Computed values

Compound  Method  Remark  Result
amorphous Zr73Y27 oxynitride with 8% N  r²SCAN with HSE06's shift  a learned potential made the glass  theoretical Tauc gap energy ET 4.15 eV; index of refraction at 633 nm 2.175
glassy (In₂O₃)₀.₃₃₃(ZnO)₀.₄(SnO₂)₀.₂₆₇  r²SCAN with HSE06's shift  a learned potential made the glass  index of refraction at 633 nm 2.121
glassy (SiO₂)₀.₇₈₈(B₂O₃)₀.₁₂₁(P₂O₅)₀.₀₉₁  DFT (r2SCAN)  a learned potential made the glass  static relative permittivity 3.88
glassy (Al₂O₃)₀.₃₆(HfO₂)₀.₅₂₉(Y₂O₃)₀.₁₁  DFT (r2SCAN)  a learned potential made the glass  static relative permittivity 14.2
glassy (In₂O₃)₀.₂₇₄(GeO₂)₀.₂₈(SnO₂)₀.₂₄₂(SiO₂)₀.₂₀₄  r²SCAN+rVV10  a learned potential made the glass  volumetric mass density 5.536 g/cc; modulus of elasticity 95.8 GPa; mean cation coordination number 5.18; average distance between bonded atoms 2.003 Å; ΔEf -1.96 eV/atom
glassy Sb₄₀Se₂₈S₃₂  r²SCAN with HSE06's shift  a learned potential made the glass  index of refraction at 1550 nm 3.018
glassy Ga₉As₄₆S₄₅  r²SCAN+D3  a learned potential made the glass  formation energy E_f -0.150 eV/atom
glassy In₁₃Ge₂₂Te₄₂Se₂₃  DFT (r2SCAN)  a learned potential made the glass  static relative permittivity 21.9
glassy Ge₂₆Si₁₇Te₂₂.₂Se₃₄.₈  r²SCAN+D3  a learned potential made the glass  formation energy E_f -0.132 eV/atom
amorphous Hf69Si23Al8 oxide  r²SCAN+rVV10  a learned potential made the glass  volumetric mass density 7.402 g/cc; modulus of elasticity 131 GPa; mean cation coordination number 5.66; average distance between bonded atoms 2.009 Å; ΔEf -3.49 eV/atom
glassy (ZrO₂)₀.₇₄₂(Ta₂O₅)₀.₂₁₄(Al₂O₃)₀.₀₄₄  r²SCAN with HSE06's shift  a learned potential made the glass  theoretical Tauc gap energy ET 4.92 eV; index of refraction at 633 nm 2.114
glassy (Al₂O₃)₀.₂₅(SnO₂)₀.₃₈₇(ZnO)₀.₃₆₂  r²SCAN+rVV10  a learned potential made the glass  volumetric mass density 5.053 g/cc; modulus of elasticity 125 GPa; mean cation coordination number 4.85; average distance between bonded atoms 1.949 Å; ΔEf -2.28 eV/atom
amorphous Si58Al32P10 oxide  r²SCAN+rVV10  a learned potential made the glass  volumetric mass density 2.436 g/cc; modulus of elasticity 79.9 GPa; mean cation coordination number 4.05; average distance between bonded atoms 1.655 Å; ΔEf -2.95 eV/atom
amorphous Hf80Ba20 oxide  DFT (r2SCAN)  a learned potential made the glass  static relative permittivity 17.1
glassy (Ta₂O₅)₀.₃₀₇(HfO₂)₀.₃₉₂(TiO₂)₀.₁₅₇(ZrO₂)₀.₁₄₄  r²SCAN+rVV10  a learned potential made the glass  volumetric mass density 7.415 g/cc; modulus of elasticity 106 GPa; mean cation coordination number 5.96; average distance between bonded atoms 2.030 Å; ΔEf -3.31 eV/atom
glassy Si₀.₅₆Ba₀.₃₄B₀.₁O₁.₀₇₃N₀.₃₅₈  DFT (r2SCAN)  a learned potential made the glass  static relative permittivity 9.59
amorphous In56Hf28Mg16 oxide  r²SCAN with HSE06's shift  a learned potential made the glass  index of refraction at 633 nm 2.033
glassy (Al₂O₃)₀.₇₅₂(La₂O₃)₀.₁₅₂(TiO₂)₀.₀₉₅  r²SCAN+rVV10  a learned potential made the glass  volumetric mass density 3.943 g/cc; modulus of elasticity 129 GPa; mean cation coordination number 5.09; average distance between bonded atoms 1.982 Å; ΔEf -3.33 eV/atom
glassy (Al₂O₃)₀.₄₄₃(ZrO₂)₀.₄₇₃(La₂O₃)₀.₀₈₄  r²SCAN+rVV10  a learned potential made the glass  volumetric mass density 4.427 g/cc; modulus of elasticity 128 GPa; mean cation coordination number 5.43; average distance between bonded atoms 2.030 Å; ΔEf -3.43 eV/atom
glassy Hf₀.₅Lu₀.₃₉Si₀.₁₁O₀.₇₇₅N₀.₆₈₇  DFT (r2SCAN)  a learned potential made the glass  static relative permittivity 19.1
glassy (SnO₂)₀.₅₂₆(ZnO)₀.₃₀₄(In₂O₃)₀.₁₀₅(Ga₂O₃)₀.₀₆₄  r²SCAN with HSE06's shift  a learned potential made the glass  index of refraction at 633 nm 2.064
melt-quenched amorphous Ni₅₈Nb₄₂  DFT (r2SCAN)  a learned potential made the glass  volumetric mass density 8.868 g/cc; average coordination number 12.3; average distance between bonded atoms 2.693 Å; ΔEf -0.105 eV/atom
amorphous W61N25Mo14  DFT (r2SCAN)  a learned potential made the glass  volumetric mass density 15.30 g/cc; average coordination number 10.4; average distance between bonded atoms 2.714 Å; ΔEf 0.131 eV/atom
glassy (HfO₂)₀.₅₆₈(ZrO₂)₀.₃₃₉(La₂O₃)₀.₀₉₃  r²SCAN with HSE06's shift  a learned potential made the glass  theoretical Tauc gap energy ET 5.23 eV; index of refraction at 633 nm 2.104